According to r2SCAN+rVV10//rev-vdW-DF2, the dissociation of adsorbed CHCHCHCHC into adsorbed CHCCHCHC and H on W(110) (remark: the same calculation in rev-vdW-DF2 missed its lab check) has an activation energy (E_a) relative to the adsorbed reactant state of 0.26 eV.
According to transition-state theory on ωB97M-V//r2SCAN+rVV10, the reaction N-H* + Hf(NMe2)4 → N-Hf(NMe2)3* + HNMe2 (Hf(NMe2)4 = tetrakis(dimethylamido)hafnium) at a full inhibitor layer of butyltrihydroxysilane (bound by Si(nBu)(OH)3 + NH2* → SiC4H11O3* + NH3; 3.4 per nm²) on amorphous Si3N4 with 4.3 NH2 and 4.3 NH per nm² (1.16 nm² cell, gas at 10 Pa) (remark: not checked against measurements; from a constrained structure, not a true saddle; its edge-sharing tetrahedra may be unusually reactive; one patch of a glass that a learned potential made; the final products' energy is unknown; the slab has a lower form; with estimated vibrations) has a log10 of the net rate per site in s⁻¹ at 150 °C, ignoring competing reactions of -74.7, a log10 of the net rate per site in s⁻¹ at 250 °C, ignoring competing reactions of -61.7 and a log10 of the net rate per site in s⁻¹ at 350 °C, ignoring competing reactions of -52.9.
At the B3LYP-D4/C-PCM level, the aqueous cleavage of the Si-O bond of Si(OH)3-OSiH3 (a cluster model of SiO2) by F⁻ (3 further explicit waters, etchant at 1 mol/L, associative path) (remark: this method missed its lab check) shows an increase in Gibbs energy at 25 °C across the pair of points setting the barrier in ωB97M-V of 72.6 kJ mol⁻¹.
According to PBEsol on r2SCAN+rVV10 geometries, a free-standing (-111) slab of monoclinic (P21/c) Hf0.5Zr0.5O2 with 5 cation layers (Hf and Zr in alternate planes, with 4 × (O replaced by NH) on each face per 44 Å² cell) (remark: not checked against measurements; sensitive to the arrangement of H) has an absolute vacuum-level difference between the two surfaces of 0.39 eV.
At the transition-state theory on CCSD(T)//PBE0-D3(BJ) level, the gas-phase reaction SiF4 + H2O → SiF3(OH) + HF (remark: not checked against measurements; the barrier from the reactants' complex may be much higher) shows a common logarithm of the pseudo-unimolecular rate constant in s⁻¹ at 200 °C with the co-reactant at 100 Pa of -8.9, a common logarithm of the pseudo-unimolecular rate constant in s⁻¹ at 300 °C with the co-reactant at 100 Pa of -6.8 and a common logarithm of the pseudo-unimolecular rate constant in s⁻¹ at 400 °C with the co-reactant at 100 Pa of -5.3.
In experiments on SiC (4H, P63mc), the defect level below the conduction band is 0.74 eV (for Cr, donor), the defect level below the conduction band is 0.18 eV (for Cr, donor), the defect level below the conduction band is 0.15 eV (for Cr, acceptor, hexagonal site, DLTS and radiotracer) and the defect level below the conduction band is 0.18 eV (for Cr, acceptor, cubic site, DLTS and radiotracer). At the r2SCAN with HSE06 band edges level, Cr_C in 4H-SiC (space group P6_3mc) (on the 2a site with 4 Si neighbours at a mean 1.89 Å) (remark: less sure for a partly filled d or f shell; the host's gap may be too narrow; this method missed its lab check) shows a (2+/1+) defect level above the top of the valence band of 0.72 eV, a (2+/1+) defect level below the bottom of the conduction band of 2.42 eV, a (1+/0) defect level above the top of the valence band of 2.14 eV, a (1+/0) defect level below the bottom of the conduction band of 1.00 eV, a (0/1-) defect level above the top of the valence band of 2.89 eV and a (0/1-) defect level below the bottom of the conduction band of 0.25 eV.
At the PBE0-D3(BJ)/SMD//B3LYP-D4 level, aqueous Si–Si hydrolysis of the silicon model cluster SiH2F–SiH3 (3 further explicit waters, in pure water, associative path) (remark: this method missed its lab check; the vibrations don't confirm a saddle) shows a free energy of activation ΔG_act (25 °C, max. rise from reactants or any prior minimum) of 89.1 kJ mol⁻¹ and a log10 of the Eyring rate constant per bond (s⁻¹) in pure water at 25 °C of -2.8.
At the r2SCAN+rVV10 level, the tetragonal P42/nmc phase of ZrO2 with Gd (6.25% of cation sites) and Ga (6.25% of cation sites), charge-balanced by vacancies on 3.12% of the O sublattice (stress-free, one quasi-random Zr28Gd2Ga2O62 cell) shows a mass density of 6.183 g/cc and an effective IR-active phonon frequency of 259 cm⁻¹.
At the transition-state theory on RPBE//r2SCAN+rVV10 level, the etch step *NH + HCl(g) → Cl (on 1 Ti) + *NH-H (HCl splitting its H-Cl bond; once the site has reacted with 1 HCl) on bare TiN(100) (1.16 nm² cell) (remark: not checked against measurements; a barrierless path may exist) shows a common logarithm of the reaction frequency per free site in s⁻¹ at 25 °C, gas supplied at 1 Torr of -3.8, a common logarithm of the reaction frequency per free site in s⁻¹ at 250 °C, gas supplied at 1 Torr of -1.0 and a common logarithm of the reaction frequency per free site in s⁻¹ at 600 °C, gas supplied at 1 Torr of 0.6.
At the RPBE ΔSCF on r2SCAN+rVV10 geometries level, a surface Ti atom (bonded to H and 8 Si, and to C and Ga of the adsorbate; 0.1 Å above the adsorbate-free surface's top heavy atom) beside intact adsorbed GaEt3 on clean C54-TiSi2(001) (coverage 0.64 per nm²) (remark: its lab check passed, but had no case like this; the thin slab distorts; the surface is metastable, as it has a lower form; its calibration, in a metal, may not carry over; at best metastable, as a reacted form is lower) shows a Ti 2p3/2 binding energy (referenced to the Fermi level, calibrated to one measured line) of 454.06 eV.
According to rev-vdW-DF2, Ni(cyclo[CCHCHCHCH]) adsorbed on Al/Ni-terminated NiAl(110) precovered with 3.2 I per nm² (0.94 nm² cell) (remark: this method missed its lab check on clean surfaces; it binds differently on the clean surface) has a change in E_ads with respect to the pristine surface (positive = less strongly bound) of -0.26 eV.
According to harmonic transition-state theory on rev-vdW-DF2, the reaction Al(CH3CH(CH2)CH3)(Cp)* → Al(CH3CH(CH2)CH3)* + (Cp)* on Al-terminated γ-TiAl(110) (remark: this method missed its lab check on barriers; no saddle, as the path falls straight to the products) has a log10 of the forward rate coefficient in s⁻¹ at 200 °C of 11.3, a log10 of the forward rate coefficient in s⁻¹ at 300 °C of 11.4, a log10 of the forward rate coefficient in s⁻¹ at 400 °C of 11.6 and a log10 of the backward rate constant in site⁻¹ s⁻¹ at 300 °C and unit coverages of 8.7.
At the harmonic transition-state theory on RPBE//rev-vdW-DF2 level, decomposition of adsorbed CH2OH to adsorbed CH2 and adsorbed OH on Al/Sc-terminated Al3Sc(111) shows a log10 of the forward rate coefficient in s⁻¹ at 200 °C of 6.8, a log10 of the forward rate coefficient in s⁻¹ at 300 °C of 7.9, a log10 of the forward rate coefficient in s⁻¹ at 400 °C of 8.6 and a log10 of the backward rate constant in site⁻¹ s⁻¹ at 300 °C and unit coverages of -7.4.
At the HSE06 level, the (N_i + Ge_Si) complex in diamond cubic Si (charge 0, spin 1/2, about Cs symmetry, nucleus: Si with 4 Si at 2.33 to 2.36 Å, 3.73 Å from the atom with the most spin, mean of 2 alike) (remark: the isotropic part lacks core polarization) shows a smallest-magnitude principal value of the ²⁹Si hyperfine tensor of -20.2 MHz, an intermediate-magnitude principal value of the ²⁹Si hyperfine tensor of -21.1 MHz and a ²⁹Si HF tensor principal value A_ii (largest in magnitude) of -30.8 MHz.
According to rev-vdW-DF2, Ta(NH)I4* dissociation into TaI4* + NH* on the nitrogen-terminated (10-11) surface of ε-TaN (remark: this method missed its lab check) has an activation energy (E_a) relative to the adsorbed reactant state of 1.15 eV.
According to LC-ωPBE-D3(BJ)/SMD//B3LYP-D4, hydrolytic cleavage of the silicon–oxygen bond of the SiO2 model compound Si(OH)2F-OSiH3 by H3O⁺ in aqueous acid (6 further explicit waters, etchant at 1 mol/L, associative path) (remark: this method missed its lab check; probably too high, as the hydronium must stay beside the bond) has a ΔG_RC relative to isolated reactants (T = 25 °C) of 20.3 kJ mol⁻¹, a ΔG of TS1 for Si-O bond formation at 25 °C with respect to the separate reactants of 59.5 kJ mol⁻¹, a G(first intermediate, adduct) − G(separated reactants) at 25 °C of 41.6 kJ mol⁻¹, a Gibbs free energy change from the separated reactants to the second intermediate, an adduct, at 25 °C of 64.0 kJ mol⁻¹, a ΔG(INT3, adduct) vs. separated reactants at 25 °C of 66.9 kJ mol⁻¹ and a relative Gibbs energy of TS4 (Si-O bond breaking, 25 °C, separated reactants set to zero) of 70.2 kJ mol⁻¹.
At the rev-vdW-DF2 level, cyclo[C(CHC)CHCHCHCH] adsorbed on Rh(111) precovered with 4.0 CO per nm² (1.01 nm² cell) shows a total net Bader charge summed over the adsorbate atoms of -0.24 e, an adsorbate-induced work function change of -0.96 eV and a harmonic ν_max of the adsorbate of 3119 cm⁻¹.
According to ωB97M-V//ωB97X-D3(BJ), O⁻ production by DEA to gas-phase TaO2 with TaO as the neutral fragment (remark: not checked against measurements) has a thermochemical threshold E_th(0 K) of 5.04 eV.
According to r2SCAN with HSE06 band edges, Ga_B in Al7BN8 (space group Cm) (an ordered alloy) (remark: a further charge may be stable) has an only stable charge state of 0.00 e.
At the r2SCAN+rVV10 level, Si(OEt)4 adsorbed on hydroxylated bixbyite Y2O3(111), with 3.1 bridging OH per nm² (coverage 0.52 per nm², intact) shows a slab deformation energy of 0.49 eV, an adsorbate distortion energy of 2.56 eV, a ΔE_int of the deformed adsorbate and slab of -5.67 eV and an E_c^nl contribution to E_ads of -0.75 eV.
According to LAK on r2SCAN geometries, an O atom (bonded to 2 In and 2 Zn; 3.83 Å from the defect) at interstitial H (charge -1; as a hydroxyl; nearest metals Zn at 2.4 Å, Zn at 2.4 Å, In at 2.5 Å, Ga at 2.6 Å and In at 2.6 Å) in a-InGaZnO4 obtained at a quenching rate of 270 K ps⁻¹ (remark: such values missed their lab check; a learned potential made the glass; metals trap two of the electrons, and in HSE06 such forms are almost never as stable as charge +1) has a ¹⁷O C_Q of 2.65 MHz.
At the r2SCAN with HSE06 band edges level, Cu_Al in alpha-AlF3 (space group R-3c) (remark: less sure for a partly filled d or f shell; an unsure finite-size correction; the host's gap may be too narrow; this method missed its lab check) shows a (1-/2-) defect level above the top of the valence band of 9.32 eV and a (1-/2-) defect level below the bottom of the conduction band of 1.20 eV.
At the HSE06 + a hydrogenic model with r2SCAN's band mass level, B on Sb's site in zinc-blende InSb (space group F-43m) (remark: an unsure finite-size correction; spin-orbit coupling matters here, and is left out; this method missed its lab check) shows a (0/1-) defect level above the top of the valence band of 0.02 eV, a (0/1-) defect level below the bottom of the conduction band of 0.35 eV, a (1-/2-) defect level above the top of the valence band of 0.07 eV and a (1-/2-) defect level below the bottom of the conduction band of 0.30 eV.
At the harmonic transition-state theory on rev-vdW-DF2 level, the surface reaction between MoF5* and BH2* giving MoF4* and BH2F* on molybdenum (110) (remark: this method missed its lab check on barriers; the saddle is only one stage's, and another may be higher; DFT didn't follow the whole path) shows a log10 of the forward rate coefficient in s⁻¹ per surface site at 200 °C, for unit coverages of the reactants of 4.1, a log10 of the forward rate coefficient in s⁻¹ per surface site at 300 °C, for unit coverages of the reactants of 5.6, a log10 of the forward rate coefficient in s⁻¹ per surface site at 400 °C, for unit coverages of the reactants of 6.7 and a log10 of the backward rate constant in site⁻¹ s⁻¹ at 300 °C and unit coverages of 3.1.
According to PW6B95-D3(BJ)//ωB97X-D3(BJ), the gas-phase silylation MoO2I2 + SiH4 → MoO2(SiH3)I + HI (remark: not checked against measurements; a species has a lower, rearranged form) has a 298 K reaction enthalpy of 116.5 kJ mol⁻¹.
At the PBEsol level, the band of the C-C stretch of CH bonded to two C and Hf (mixed with the bend of CH bonded to two C and Hf; the highest in wavenumber of 3 such; 2 modes per cell) at the reacting site after the step O-H* + Hf(MeCp)2Me(OMe) → O-Hf(MeCp)2(OMe)* + CH4 on OH-terminated α-cristobalite SiO2(101) with 4.9 single Si-OH groups per nm² (1.6 nm² cell) (remark: not checked against measurements; the product may have lower forms; rough, from few k-points) shows an in-plane IR intensity per cell (x + y) of 38 km/mol.
At the RPBE level, CoSi2 (space group Fm-3m) (fluorite-type structure, in tension along [111], other stresses relaxed) (remark: the same calculation in r2SCAN missed its lab check; in r2SCAN an instability sets in before the peak) shows an ideal tensile strength (first maximum of the true stress) of 31.0 GPa.
According to LDA, t-phase HfO2 (space group P42/nmc) with 3.12 cation% Al and 3.12 cation% Nb (stress-free, one quasi-random Hf30AlNbO64 cell) (remark: not checked against measurements) has a calculated band-gap energy (counting any defect levels) of 3.33 eV.
At the r2SCAN with HSE06 band edges level, Cl_As in cubic BAs (remark: a lower state may be missing) shows a ZPL energy for electron capture by the +1 charge state of 0.92 eV, a Franck–Condon shift for electron capture at charge +1 of 0.13 eV, an average phonon energy for electron capture in charge state +1 of 54 meV, a lower bound to the Huang-Rhys S factor for electron capture at a centre in charge state +1 of 2.4, a classical electron capture barrier ΔE_b (initial charge +1) of 1.20 eV and a full width at half maximum of the emission band at 300 K for electron capture at charge +1 of 0.22 eV.
At the RPBE//r2SCAN+rVV10 level, the reaction H* + H* → H2(g) (recombinative desorption) at neighbouring atoms of two dimers in one row (Ge-H and Ge-H) on strained Si0.75Ge0.25(001)-(2×1):H, lattice-matched in plane to Si (strain −1.0%) (2.36 nm² cell) (remark: r2SCAN+rVV10 missed its lab check on barriers; one random arrangement of the alloy) shows an energy barrier of 1.40 eV, a backward barrier from the adsorbed products of -0.02 eV and an overall energy barrier including desorption (largest rise from any state to a later one) of 1.42 eV.
At the transition-state theory with Eckart tunneling on PW6B95-D3(BJ)//ωB97X-D3(BJ) level, the exchange reaction TiBr4(g) + SiH(CH3)3(g) → TiHBr3(g) + SiBr(CH3)3(g) (remark: not checked against measurements) shows a common logarithm of the high-pressure limiting rate coefficient in cm³ molecule⁻¹ s⁻¹ at 100 °C of -26.9, a common logarithm of the high-pressure limiting rate coefficient in cm³ molecule⁻¹ s⁻¹ at 200 °C of -24.3, a common logarithm of the high-pressure limiting rate coefficient in cm³ molecule⁻¹ s⁻¹ at 300 °C of -22.6 and a common logarithm of the high-pressure limiting rate coefficient in cm³ molecule⁻¹ s⁻¹ at 400 °C of -21.4.
At the rev-vdW-DF2 level, the reaction TiI* + H* → Ti* + HI* on Si-terminated TiSi(210) (axes b < c < a) (remark: this method puts whole depositions too far uphill) shows a reaction energy E_rxn, non-interacting separate adsorbates of 2.17 eV.